- Si(100)-(2×1), with one H on each dimer atom, surface Si atom (bonded to H and 2 Si, and to O of the adsorbate; 0.1 Å above the adsorbate-free surface's top heavy atom) beside reacted Co(CO)3(NO) (inserted into a surface Si-Si bond), coverage 0.85 per nm²: HSE06 ΔSCF on r²SCAN+rVV10 geometries (remark: its lab check passed, but had no case like this; other products may be lower) E_B(Si 2p3/2) (adsorbate-free surface E_vac = 0, calibrated to one experimental line) 104.96 eV, Si 2p3/2 BE shift from the substrate signal 1.05 eV
- HF-treated amorphous Al₂O₃ (bare before treatment, 2.7 HF/nm² adsorbed), removal of one surface atom as H2O(g), 1.11 nm² supercell: HSE06//r²SCAN+rVV10 (remark: not checked against measurements; a rebuilt layer, which a real surface needn't reach; an upper bound; one patch of a glass that a learned potential made) minimum removal energy over the sites sampled, any ligands coming from the surface 3.03 eV
- amorphous InGaZnO4, Ga atom (bonded to 5 O; to 4 O without the defect; 2.25 Å from the defect) at interstitial H (charge -1; as a hydroxyl; nearest metals Ga at 2.2 Å, Zn at 2.4 Å, Ga at 2.4 Å, In at 2.9 Å and Ga at 3.0 Å): HSE06 on r²SCAN geometries (remark: such values missed their lab check; a learned potential made the glass; metals trap two of the electrons, and in HSE06 such forms are almost never as stable as charge +1; includes a lasting rearrangement of the glass) quadrupole interaction constant C_Q of the ⁷¹Ga nucleus 17.6 MHz
- Nb₃Be₂ (space group P4/mbm, #127), r2SCAN-relaxed structure: LAK ρλ along the a axis at constant λ 10.8 ×10⁻¹⁶ Ω m², product of bulk resistivity and electron mean free path for current along c, with constant mean free path 7.52 ×10⁻¹⁶ Ω m², ρλ product (constant mean free path, from the direction-averaged conductivity) 9.43 ×10⁻¹⁶ Ω m²
- bare Ru(10-10), (dimethylamino)trimethylsilane adsorbed, 0.92 nm² cell: rev-vdW-DF2//r²SCAN+rVV10 (remark: this method missed its lab check on desorption; its electronic state is in doubt; r2SCAN+rVV10's magnetism here may be an artefact) adsorption energy for molecular (undissociated) adsorption, negative if favorable -1.58 eV
- N* on N/Ti-terminated TiN(100), supercell area of 1.07 nm²: RPBE//rev-vdW-DF2 (remark: not checked against measurements) adsorbate formation energy averaged over the layer, 0.9 nm⁻², with the chemical potential set by N₂(g) 1.40 eV
- α-quartz SiO2 (space group P3221), Ge on Si's site next to P on Si's site, charge 0, spin 1/2, about C1 symmetry, nucleus: Si with 4 O at 1.60 to 1.62 Å, 3.15 Å from the atom with the most spin: DD-PBE0 on HSE06 geometries (remark: this charge is never the stable one; the isotropic part lacks core polarization) Si-29 contact hyperfine constant -13.6 MHz, silicon-29 dipolar hyperfine coupling constant (A∥ − A_iso)/2 -1.15 MHz
- gaseous Ta(iPr)Cl3, name: trichloro(isopropyl)tantalum: ωB97M-V//ωB97X-D3(BJ) (remark: not checked against measurements) adiabatic ionization energy (AIE) including structural rearrangement of the cation 6.63 eV
- gas-phase reaction In(nBu)Cl2 → InCl2 + nBu: ωB97M-V//PBE0-D3(BJ) (remark: not checked against measurements) bond dissociation enthalpy, ΔH_298 254.4 kJ mol⁻¹, Gibbs free energy of reaction at 298 K and 1 bar 199 kJ mol⁻¹, Gibbs free energy of reaction at 500 K and 1 bar 159 kJ mol⁻¹, Gibbs free energy of reaction at 700 K and 1 bar 119 kJ mol⁻¹
- layered hexagonal (held flat) Al0.67Sc0.33N with In on 2.08% of the cation sites, stress-free, one quasi-random Al31Sc16InN48 cell: DFT (LDA) (remark: not checked against measurements) lattice parameter a 3.417 Å, unit-cell dimension along the c axis 4.241 Å
- (0001) surface of β-Si₃N₄ terminated by NH₂ (6.0 nm⁻²) and NH (6.0 nm⁻²), etch step (*N)2ZrF2 + H2O(g) → (*N)ZrF2(OH) + *NH (H2O breaking the Zr-N back bond; once the site has reacted with 1 HF; Zr in place of the reacting Si atom; the site also has a dative bond to *NH; the site also has a dative bond to *NH2), cell area 1.50 nm²: r²SCAN+rVV10 (remark: not checked against measurements) adsorption energy E_ads before reaction (negative = exothermic) -0.68 eV, energy of reaction (infinitely separated reactants to product) -0.70 eV
- H interstitial in amorphous Ga₂O₃, structure 8, 180 atoms per cell: hybrid DFT (HSE06) (remark: a learned potential made the glass; the activation energy is too high, to judge by measurements) long-range E_m from the lowest-energy site in the +1 charge state 1.29 eV
- neutral Ag atom interacting with a neutral Ba atom in vacuum, pair energy minus the sum of the isolated-atom energies, lowest state found: scalar-relativistic PBE0 (remark: not checked against measurements) interaction energy at a separation of 0.35 Å 9482.6 eV, interaction energy at a separation of 0.4 Å 6610.4 eV, interaction energy at a separation of 0.45 Å 4774.9 eV, interaction energy at a separation of 0.5 Å 3524.0 eV, interaction energy at a separation of 0.6 Å 1974.3 eV, interaction energy at a separation of 0.7 Å 1151.7 eV
- gaseous TaF5(C2H4), name: (ethylene)pentafluorotantalum: r²SCAN-D4//ωB97X-D3(BJ) (remark: not checked against measurements) VIE 11.57 eV, electron affinity (vertical) 0.62 eV, adiabatic electron affinity (AEA) 1.78 eV, VDE of the anion 2.93 eV
- Si₂H₆(ads) on Br-precovered Mo(110) with an Br areal density of 6.2 × 10^14 cm⁻², supercell area of 1.12 nm²: RPBE//rev-vdW-DF2 (remark: the same calculation in rev-vdW-DF2 missed its lab check on clean surfaces; an adsorbed state may be short-lived; only a state on top of the layer, and a chemisorbed one may have been missed; it may split as it lands) adsorption energy (negative values indicate binding) 0.23 eV
- N/m-HfO₂(001), hydroxylated, 7.6 bridging OH nm⁻², at an adsorbate coverage of 0.95 per square nanometre: r²SCAN+rVV10 (remark: a bond of the surface opens) net Bader charge of the adsorbate -0.60 e, vacuum energy level shift on adsorption 0.00 eV, unsigned net spin moment of the adsorbate by Hirshfeld population analysis 0.51 Bohr magnetons
- Re_Ta in a-TaN, mean of the per-site values: RPBE on r²SCAN geometries (remark: not checked against measurements; a learned potential made the glass; other atoms move most in some hops; the electronic state varies in some hops; sites were chosen for an easy hop of the host's atom) hopping barrier to a neighbouring vacant Ta site 1.07 eV
- neutral Ge atom interacting with a neutral Xe atom in vacuum, lowest-energy electronic solution found: scalar-relativistic r²SCAN highest occupied one-electron energy level at an internuclear separation of 1.3 Å -3.59 eV, highest occupied one-electron energy level at an internuclear separation of 1.4 Å -3.65 eV, highest occupied one-electron energy level at an internuclear separation of 1.5 Å -3.69 eV, highest occupied one-electron energy level at an internuclear separation of 1.6 Å -3.74 eV, highest occupied one-electron energy level at an internuclear separation of 1.8 Å -3.82 eV, highest occupied one-electron energy level at an internuclear separation of 2 Å -3.90 eV
- C at the Σ5 (310)/[001] symmetric tilt GB in body-centred cubic W, areal solute density 1/0.79 nm⁻²: RPBE (remark: only its sign in r2SCAN was checked against measurements) free-surface minus interface segregation energy per solute atom (Rice-Wang, negative = embrittling), with the most stable site on either fracture surface -0.52 eV
- vitreous Na₂Si₂O₅, reaction Si-O + H2O → Si-OH + H-O of one molecule with one Si-O bond, one scissile bond of 1.67 Å chosen for a low-energy product, 4 O around the attacked Si, 2 Si and 1 Na around the leaving O at 92° and 150° to the scissile bond: PBE0-D3(BJ) on r²SCAN+rVV10 geometries (remark: not checked against measurements; a learned potential made the glass; other bonds change too; the search is unsure in glasses with a metal) pre-reaction complex (PRC) formation energy from the free gas molecule and the empty glass host -0.10 eV
- HfZrO₄ (space group Pc, #7), C–F defect pair (CO–FO), polar orthorhombic phase, Hf and Zr in alternate (001) planes, charge +1, on the O site with 2 Zr at 2.04 to 2.16 Å and 1 Hf at 2.13 Å and the O site with 2 Hf at 2.04 to 2.13 Å and 1 Zr at 2.17 Å: DFT (r2SCAN) (remark: such values missed their lab check, which had only other elements) ΔE_B(Zr 3d) w.r.t. perfect bulk (initial-state approx., 1 atom, 1.8 Å from defect center) -0.48 eV, ΔE_B(Zr 3d) w.r.t. perfect bulk (initial-state approx., 1 atom, 2.5 Å from defect center) -0.47 eV, ΔE_B(Hf 4f) w.r.t. perfect bulk (initial-state approx., 1 atom, 2.7 Å from defect center) 0.33 eV, ΔE_B(Hf 4f) w.r.t. perfect bulk (initial-state approx., 1 atom, 2.9 Å from defect center) 0.42 eV, ΔE_B(Hf 4f) w.r.t. perfect bulk (initial-state approx., 1 atom, 3.5 Å from defect center) -0.05 eV, ΔE_B(Hf 4f) w.r.t. perfect bulk (initial-state approx., 1 atom, 3.7 Å from defect center) 0.02 eV
- amorphous indium gallium zinc oxide with an atomic ratio of In:Ga:Zn = 1:4:1, O atom (bonded to 2 In and 1 Ga; 3.35 Å from the defect) at an O vacancy holding one H (charge -1; as H on metal; the missing O was bonded to 1 In and 2 Ga; nearest metals Ga at 1.5 Å, In at 1.6 Å, Ga at 2.3 Å, Ga at 3.3 Å and Zn at 3.6 Å): DFT (r2SCAN) (remark: such values missed their lab check; a learned potential made the glass; metals trap two of the electrons, and in HSE06 such forms are almost never as stable as charge +1) ¹⁷O C_Q 5.67 MHz, asymmetry η_Q of the quadrupole coupling tensor 0.60
- gas-phase reaction Si(NMe2)3(OH) → Si(NMe2)2(OH) + NMe2: a collision-limit estimate on ωB97M-V//PBE0-D3(BJ) (remark: not checked against measurements) common logarithm of an upper bound on the high-pressure-limit rate constant in s⁻¹ at 200 °C -26.4, common logarithm of an upper bound on the high-pressure-limit rate constant in s⁻¹ at 300 °C -18.2, common logarithm of an upper bound on the high-pressure-limit rate constant in s⁻¹ at 400 °C -12.5
- monoclinic (P21/c) ZrO₂ with Ge on 6.25% of cation sites, the dopants filling adjacent cation planes in turn, normal to the polar phase's b axis, Zr₃₀Ge₂O₆₄ supercell, zero stress: r²SCAN+rVV10 Ge effective coordination number 5.0, mean bond distance of Ge to its bonded neighbours 1.883 Å, Zr effective coordination number 6.5, mean bond distance of Zr to its bonded neighbours 2.131 Å, O effective coordination number 3.2, mean bond distance of O to its bonded neighbours 2.113 Å